DFT results

- ordered Sn$_{0.5}$Ge$_{0.5}$ (Pmma, no. 51), (100) facet, 4.3 Å film, hydrogen-capped: GGA-PBEsol E$_{surf}$ with the bulk solid and H$_{2}$ molecules as reference states 0.365 J/m^2
- ordered Sn$_{0.25}$Si$_{0.75}$ (Pmma, no. 51), (100) facet, 5.9 Å film, hydrogen-capped: RPBE (remark: doubtful: it includes the strain energy of another functional's geometry) E$_{surf}$ with the bulk solid and H$_{2}$ molecules as reference states 0.096 J/m^2
- ordered Si$_{0.5}$Ge$_{0.5}$ (P3m1, no. 156), (11-20) facet, 4.0 Å film, hydrogen-capped: DFT-LDA E$_{surf}$ with the bulk solid and H$_{2}$ molecules as reference states 0.170 J/m^2
- ordered Ge$_{0.75}$Si$_{0.25}$ (P3m1, no. 156), (11-20) facet, 5.9 Å film, hydrogen-capped: PW91 (remark: doubtful: it includes the strain energy of another functional's geometry) E$_{surf}$ with the bulk solid and H$_{2}$ molecules as reference states 0.280 J/m^2
- Si$_{3}$Ge$_{2}$Sn (Imm2, no. 44), (100) facet, 8.1 Å film, hydrogen-capped: GGA-PBEsol (remark: doubtful: it includes the strain energy of another functional's geometry) E$_{surf}$ with the bulk solid and H$_{2}$ molecules as reference states 0.243 J/m^2
- Sn$_{2}$SiGe$_{3}$ (P3m1, no. 156), (11-20) facet, 8.4 Å film, hydrogen-capped: GGA-PBEsol E$_{surf}$ with the bulk solid and H$_{2}$ molecules as reference states 0.299 J/m^2
- SnGeSi$_{4}$ (Imm2, no. 44), (010) facet, 6.0 Å film, hydrogen-capped: DFT-LDA (remark: doubtful: it includes the strain energy of another functional's geometry) E$_{surf}$ with the bulk solid and H$_{2}$ molecules as reference states 0.040 J/m^2
- zinc-blende SiC, (110) facet, 7.7 Å film, hydrogen-capped: r2SCAN meta-GGA (remark: doubtful: it includes the strain energy of another functional's geometry) E$_{surf}$ with the bulk solid and H$_{2}$ molecules as reference states -0.067 J/m^2
- SiGe$_{5}$ (I-4m2, no. 119), (100) facet, 8.0 Å film, hydrogen-capped: GGA-PBEsol E$_{surf}$ with the bulk solid and H$_{2}$ molecules as reference states 0.338 J/m^2
- diamond-cubic Ge (Fd-3m, no. 227), (111) facet, 13.1 Å film, hydrogen-capped: PET-OMAD-S (machine-learned potential) E$_{surf}$ with the bulk solid and H$_{2}$ molecules as reference states 0.279 J/m^2
- cubic diamond (C), (110) facet, 15.1 Å film, hydrogen-capped: PET-OMat-S (machine-learned potential) E$_{surf}$ with the bulk solid and H$_{2}$ molecules as reference states -0.989 J/m^2
- SnGe$_{4}$Si (Imm2, no. 44), (100) facet, 8.2 Å film, hydrogen-capped: PET-OMat-S (machine-learned potential) E$_{surf}$ with the bulk solid and H$_{2}$ molecules as reference states 0.219 J/m^2
- SnSi$_{2}$Ge$_{3}$ (I-4m2, no. 119), (100) facet, 8.1 Å film, hydrogen-capped: GGA-PBE (remark: doubtful: it includes the strain energy of another functional's geometry) E$_{surf}$ with the bulk solid and H$_{2}$ molecules as reference states 0.272 J/m^2
- Ge5Sn (P3m1), (11-20) surface, 4.1 Å film, hydrogen-capped: MACE-MPA-0 (machine-learned potential) E$_{surf}$ with the bulk solid and H$_{2}$ molecules as reference states 0.278 J/m^2
- SnGeSi (P3m1, no. 156), (11-20) facet, 8.3 Å film, hydrogen-capped: PET-OMat-S (machine-learned potential) E$_{surf}$ with the bulk solid and H$_{2}$ molecules as reference states 0.167 J/m^2
- ordered Sn$_{0.5}$Ge$_{0.25}$Si$_{0.25}$ (R3m, no. 160), (11-20) facet, 6.3 Å film, hydrogen-capped: DFT-LDA E$_{surf}$ with the bulk solid and H$_{2}$ molecules as reference states 0.136 J/m^2
- ordered Sn$_{0.25}$Ge$_{0.75}$ (R3m, no. 160), (11-20) facet, 6.4 Å film, hydrogen-capped: r2SCAN+D3(BJ)-ATM (remark: doubtful: it includes the strain energy of another functional's geometry) E$_{surf}$ with the bulk solid and H$_{2}$ molecules as reference states 0.386 J/m^2
- ordered Ge$_{0.25}$Si$_{0.75}$ (Imm2, no. 44), (010) facet, 12.8 Å film, hydrogen-capped: r2SCAN meta-GGA (remark: doubtful: it includes the strain energy of another functional's geometry) E$_{surf}$ with the bulk solid and H$_{2}$ molecules as reference states 0.228 J/m^2
- GeSi$_{2}$ (P3m1, no. 156), (11-20) facet, 5.9 Å film, hydrogen-capped: GGA-PBE E$_{surf}$ with the bulk solid and H$_{2}$ molecules as reference states 0.186 J/m^2
- ordered Sn$_{0.2}$Ge$_{0.8}$ (C2/m, no. 12), (100) facet, 18.2 Å film, hydrogen-capped: GGA-PBE E$_{surf}$ with the bulk solid and H$_{2}$ molecules as reference states 0.393 J/m^2
- Ge4Si (C2/m), (001) surface, 5.5 Å film, hydrogen-capped: PET-OMAD-S (machine-learned potential) E$_{surf}$ with the bulk solid and H$_{2}$ molecules as reference states 0.455 J/m^2
- SnSiGe2 (R3m), (11-20) surface, 6.2 Å film, hydrogen-capped: optB88-vdW (remark: doubtful: it includes the strain energy of another functional's geometry) E$_{surf}$ with the bulk solid and H$_{2}$ molecules as reference states 0.339 J/m^2
- Si (Ia-3, no. 206), (110) facet, 9.3 Å film, hydrogen-capped: WC (remark: doubtful: it includes the strain energy of another functional's geometry) E$_{surf}$ with the bulk solid and H$_{2}$ molecules as reference states 0.168 J/m^2
- lonsdaleite-type Sn, (0001) facet, 11.4 Å film, hydrogen-capped: GGA-PBEsol E$_{surf}$ with the bulk solid and H$_{2}$ molecules as reference states 0.384 J/m^2